DFT results

[GGA-PBEsol] α-cristobalite SiO₂(101) surface with 4.9 single silanol groups per nm², band of the Hf-Cl stretch of Cl bonded to Hf (2 modes per cell) at the reacting site after the step O-HfCl3* + tBuOH → O-HfCl2(OtBu)* + HCl (earlier: HfCl4 binds at O-H and loses Cl as HCl), lateral cell size 1.6 nm² (remark: such values missed their lab check in r2SCAN+rVV10; the product may have lower forms; less sure, as it couples to atoms that were held): intensity-weighted band centre (harmonic) = 349 cm^-1